[r²SCAN+rVV10] P42/n Zr3Si(110)/P2/c gadolinium tantalate (001) interface (remark: this method failed a lab check: work of separation): interfacial work of separation = 2.37 J/m2
[r²SCAN+rVV10] Fm-3m Cu(100) on Fddd TiSi2(010): interfacial work of separation = 3.24 J/m2, shortest distance across the interface = 2.30 Å, contact potential difference = 0.298 eV
[r²SCAN+rVV10] Fddd silver sulfate (001)/Fm-3m cadmium fluoride (111) interface: interfacial work of separation = 0.612 J/m2, shortest distance across the interface = 2.21 Å, interface dipole (ID) = 0.415 eV
[r²SCAN+rVV10] C2/c Ta2O5(110) on Pm-3m SrTiO3(100): interfacial work of separation = 1.75 J/m2, shortest distance across the interface = 1.78 Å, interface dipole (ID) = 0.102 eV
[r²SCAN+rVV10] Fm-3m Ni(100) on Pbam Ti9Se2(010): interfacial work of separation = 3.87 J/m2, shortest distance across the interface = 2.34 Å, contact potential difference = 1.06 eV
[r²SCAN+rVV10] Fm-3m silver(100)/I4/mmm Gd2BiO2(001) interface: interfacial work of separation = 2.25 J/m2, shortest distance across the interface = 2.90 Å, contact potential difference = 0.273 eV
[r²SCAN+rVV10] P6/mmm YGa2(10-11)/Fd-3m YRh2(100) interface: interfacial work of separation = 2.97 J/m2, shortest distance across the interface = 2.47 Å, contact potential difference = -0.154 eV
[r²SCAN+rVV10] Pm-3m LuMg(110)/Pm-3m ZrRu(110) interface: interfacial work of separation = 3.13 J/m2, shortest distance across the interface = 2.81 Å, contact potential difference = -0.433 eV
[r²SCAN+rVV10] Pnma strontium hafnate (001)/Fd-3m cobalt aluminate (110) interface, lattice match 2: interfacial work of separation = 2.91 J/m2, shortest distance across the interface = 1.83 Å, interface dipole (ID) = -1.39 eV
[r²SCAN+rVV10] Pm-3m YZn(110)/F-43m silicon carbide (110) interface (remark: this method failed a lab check: work of separation): interfacial work of separation = 3.08 J/m2
[r²SCAN+rVV10] P4/mmm titanium aluminide (101)/P21/c lanthanum disilicate (100) interface (remark: this method failed a lab check: work of separation): interfacial work of separation = 0.706 J/m2
[r²SCAN+rVV10] P63/mmc Mg(10-10) on P-3m1 La2O2Se(01-11) (remark: this method failed a lab check: work of separation): interfacial work of separation = 0.690 J/m2
[r²SCAN+rVV10] P-3m1 HfTe2(0001) on Pm-3m BaMoO3(100): interfacial work of separation = 0.948 J/m2, shortest distance across the interface = 3.30 Å, contact potential difference = 3.24 eV
[r²SCAN+rVV10] R-3m Bi2Te2S(0001)/I4/mcm barium ditelluride (100) interface: interfacial work of separation = 0.375 J/m2, shortest distance across the interface = 3.57 Å, interface dipole (ID) = 0.168 eV
[r²SCAN+rVV10] Fm-3m aluminum(100)/I4/m Nb4N5(001) interface: interfacial work of separation = 1.59 J/m2, shortest distance across the interface = 1.89 Å, contact potential difference = 1.25 eV
[r²SCAN+rVV10] Im-3m tungsten(100)/Ibam Ba2ZnAs2(010) interface, lattice match 2 (remark: this method failed a lab check: work of separation): interfacial work of separation = 1.56 J/m2